| compound | case | functional | result |
|---|---|---|---|
| intermediate in the aqueous cleavage of the Si-Br bond of Si(SiH3)3-Br (a cluster model of silicon after a halogen's etch) by acid hydrolysis with H3O⁺ | 1 further explicit water, etchant at 1 mol/L, associative path; at this point: adduct | B3LYP-D4/C-PCM | Si-Br distance (bond to the leaving group) 2.696 Å; Si-O distance (new bond) 2.055 Å; angle between the new bond and the bond to the leaving group 178 degrees |
| TS of the ligand exchange SiHBr3(g) + AlH3(g) → SiH2Br2(g) + AlH2Br(g) | on the S = 0 spin surface | ωB97X-D3(BJ) | Si-Br distance (breaking bond) 2.56 Å; Si-Br Mayer bond order (breaking bond) 0.60; Al-H distance (breaking bond) 1.71 Å; Al-H Mayer bond order (breaking bond) 0.37; Si-H distance (forming bond) 1.62 Å; Si-H Mayer bond order (forming bond) 0.55 |
| precursor complex in the gas-phase ligand metathesis of ScH2Br with SiH4 giving ScH3 and SiH3Br | calculated as a singlet | ωB97X-D3(BJ) | Si-Br distance (bond that the reaction forms) 4.62 Å; Si-Br Mayer bond order (bond that the reaction forms) 0.00 |